{"formula": "Sr2LaScO5", "sg": "P212121", "xc": "DFT (r2SCAN)", "net magnetization [μB per atom]": 0.0}